Calculated properties

KPtBi (No. 63) by r2SCAN+rVV10 => cell volume per atom 30.0 Å3/atom